Simulation summary

the intermetallic Co3AgCu2 (11-20) surface [P3m1] (thickness t = 3.8 Å) was studied in PET-OMat-S (machine-learned potential), where its γ_surf equals 1.69 J/m^2.

the intermetallic Ca2Mg5Y (100) surface [I4/mmm] (thickness t = 8.0 Å) was studied in DFT (r2SCAN), where its γ_surf equals 0.74 J/m^2.

the cobalt distannide (100) surface [I4/mcm] (thickness t = 12.6 Å) was studied in r²SCAN+rVV10, where its γ_surf equals 1.11 J/m^2.

The (10-10) surface of Y4Zn3Sn [R-3m] (5.8 Å film) was studied in DFT (r2SCAN), where its γ_surf equals 1.21 J/m^2.

Within PET-OMat-S (machine-learned potential), a (11-20) slab of potassium palladium nickel hydride (K2PdNiH6) [P-3m1] (thickness t = 8.4 Å) is found to have a γ_surf of 0.30 J/m^2.

Within DFT (PBEsol), the intermetallic PtNi4CuAl4 (010) surface [Amm2] (thickness t = 7.6 Å) is found to have a γ_surf of 1.98 J/m^2.

Within MACE-MPA-0 (machine-learned potential), the (001) surface of Cr3C [Pnma] (4.5 Å film) is found to have a γ_surf of 3.03 J/m^2.

Within N12, the intermetallic TiTaMo3 (010) surface [Fmm2] (thickness t = 6.8 Å) (remark: doubtful: it includes the strain energy of another functional's geometry) is found to have a γ_surf of 2.82 J/m^2.

Within hybrid DFT (HSE06), the intermetallic Ni2CuAl4 (11-20) surface [R-3m] (thickness t = 10.1 Å) (remark: doubtful: it includes the strain energy of another functional's geometry) is found to have a γ_surf of 1.55 J/m^2.

Within hybrid DFT (HSE06), the cadmium diarsenide (001) surface [P4_12_12] (thickness t = 15.5 Å) is found to have a γ_surf of 0.31 J/m^2.

A (001) slab of hafnium molybdenum germanide (HfMoGe) [Pnma] (thickness t = 8.3 Å) was studied in optB86b-vdW (remark: doubtful: it includes the strain energy of another functional's geometry), where its γ_surf equals 2.41 J/m^2.

Within DFT (r2SCAN), the ditantalum carbide (10-11) surface [P-31m] (thickness t = 10.1 Å) is found to have a γ_surf of 3.17 J/m^2.

The (001) surface of orthorhombic PtSi [Pnma] (5.9 Å film) was studied in PET-OMAD-S (machine-learned potential), where its γ_surf equals 1.62 J/m^2.

Within DFT (r2SCAN), a (010) slab of cesium tin mercury telluride (Cs2SnHg2Te4) [C2/m] (thickness t = 9.4 Å) is found to have a γ_surf of 0.18 J/m^2.

Within OFR2, the (101) surface of TaRu3Ge2 [P4/mmm] (11.4 Å film) (remark: doubtful: it includes the strain energy of another functional's geometry) is found to have a γ_surf of 1.99 J/m^2.

the intermetallic RhZn (110) surface [Pm-3m] (thickness t = 14.7 Å) was studied in hybrid DFT (HSE06) (remark: doubtful: it includes the strain energy of another functional's geometry), where its γ_surf equals 1.79 J/m^2.

Within DFT (PBEsol), the intermetallic RhCo3Ni2Al6 (001) surface [C2/m] (thickness t = 6.1 Å) is found to have a γ_surf of 2.06 J/m^2.

Within DFT (PBEsol), the (110) surface of NaAuC2 [P4/mmm] (10.5 Å film) is found to have a γ_surf of 0.18 J/m^2.

Within r²SCAN+rVV10, a (0001) slab of cesium molybdenum sulfide (CsMo3S3) [P6_3/m] (thickness t = 4.4 Å) is found to have a γ_surf of 1.07 J/m^2.

Within PET-MAD-S 1.6 (machine-learned potential), a (110) slab of zirconium tantalum niobium nitride (ZrTa2NbN4) [P4mm] (thickness t = 4.4 Å) is found to have a γ_surf of 1.11 J/m^2.

Within MS-PBEl, the B5PAs2Sb2 (010) surface [Imm2] (thickness t = 3.5 Å) (remark: doubtful: it includes the strain energy of another functional's geometry) is found to have a γ_surf of 0.93 J/m^2.

Within DFT (LDA), the intermetallic MgCu2In (110) surface [Fm-3m] (thickness t = 11.1 Å) (remark: doubtful: it includes the strain energy of another functional's geometry) is found to have a γ_surf of 1.19 J/m^2.

Within HSE12s, the intermetallic V7Co (100) surface [I4/mmm] (thickness t = 10.3 Å) (remark: doubtful: it includes the strain energy of another functional's geometry) is found to have a γ_surf of 2.96 J/m^2.

Within DFT (r2SCAN), the intermetallic Sc2FeAg (110) surface [P4/mmm] (thickness t = 8.8 Å) (remark: doubtful) is found to have a γ_surf of 1.66 J/m^2.

Within PET-OMat-S (machine-learned potential), the intermetallic Sc5RhAu4 (110) surface [P4/mmm] (thickness t = 4.7 Å) is found to have a γ_surf of 1.07 J/m^2.

Within DFT (PBEsol), the AcZnAsO (101) surface [P4/nmm] (thickness t = 7.6 Å) is found to have a γ_surf of 0.80 J/m^2.

The (010) surface of CaMg5Ag2 [Immm] (4.3 Å film) was studied in MACE-MPA-0 (machine-learned potential), where its γ_surf equals 0.69 J/m^2.

Within vdW-DF-cx, the CrB-type HfAl (110) surface [Cmcm] (thickness t = 9.3 Å) (remark: doubtful: it includes the strain energy of another functional's geometry) is found to have a γ_surf of 2.41 J/m^2.

Within mBEEF, a (001) slab of yttrium gold silicide (YAuSi) [Pnma] (thickness t = 15.4 Å) (remark: doubtful: it includes the strain energy of another functional's geometry) is found to have a γ_surf of 1.56 J/m^2.

Within hybrid DFT (HSE06), the intermetallic Sr2Pt2Al3 (001) surface [C2/m] (thickness t = 6.5 Å) (remark: doubtful: it includes the strain energy of another functional's geometry) is found to have a γ_surf of 1.18 J/m^2.

The (110) surface of Ba3Au3Ag2 [Cmcm] (8.8 Å film) was studied in HSE03 (remark: doubtful: it includes the strain energy of another functional's geometry), where its γ_surf equals 0.53 J/m^2.

The (110) surface of MgYScAl [F-43m] (10.0 Å film) was studied in DFT (r2SCAN), where its γ_surf equals 1.24 J/m^2.